DFT results

| Compound | System | Method | Remark | Result |
|---|---|---|---|---|
| aqueous half-reaction [RuO2F2(H2O)] + H2O + 2 e⁻ ⇌ [RuF2(OH)4]²⁻ | - | r2SCAN-D4/SMD//B3LYP-D4 with no outer waters and a literature proton hydration energy | the same calculation in ωB97M-V/SMD missed its lab check; the method's mean absolute error on like measurements is 0.26 V | E° vs SHE 0.56 V |
| clean GaAs (110) | reaction Ga(CH3)3(g) → Ga(CH3)2* + CH3* (dissociative adsorption; Ga(CH3)2 goes to the As atom and CH3 to the Ga atom) at two bonded surface atoms (bare Ga and bare As), cell cross-section 1.35 nm² parallel to the surface | r2SCAN+rVV10 | this method missed its lab check on barriers; a lower path may exist; no saddle was found | activation barrier relative to the start of the reaction pathway 0.00 eV |
| Ni-doped polar orthorhombic HfO2 (Pca2₁) with Ni on 3.12% of cation sites and charge-compensating vacancies on 1.56% of O sites | unstressed, one Hf31NiO63 SQS, uniform polarization inversion, SA-type oxygen displacement across the cation planes, Pbcm structure on the path | r2SCAN+rVV10 | this method missed its lab check; real films switch at far lower fields | forward intrinsic coercive field (maximum-slope estimate from the switching path) 17.1 MV/cm; ideal coercive field from the steepest point of the switching energy profile, backward 17.2 MV/cm |
| gaseous BBr3(CO) | name: tribromo(carbonyl)boron | ωB97M-V//ωB97X-D3(BJ) | - | Br(4p) character of the hole left by vertical ionisation 100 %; r.m.s. radius of the orbital that loses an electron on vertical ionisation 2.3 Å |